First-principles data

According to DFT-PBEsol, the ordered TaW0.5Mo0.5(010) surface in Immm (4.6 Å thick film) has an electronic DOS in a window of about ±0.2 eV centered on the Fermi energy of 1.244 states/eV per atom.
At the PBE+rVV10L level, the (110) surface of MnRhP4 in P2/m (7.3 Å film) (remark: doubtful) shows an electronic DOS in a window of about ±0.2 eV centered on the Fermi energy of 0.668 states/eV per atom.